DFT results

When MgSO3 (space group No. 148) is calculated with r²SCAN, the bulk modulus B is 79 GPa.
When Ra2P2S6 (space group No. 2) is calculated with r²SCAN+rVV10, the bulk modulus B is 31 GPa.